r2SCAN run on Li2HgSiSe4 (I-42m), (100) surface, 14.3 Å film finished: surface energy per unit area = 0.5 J m⁻²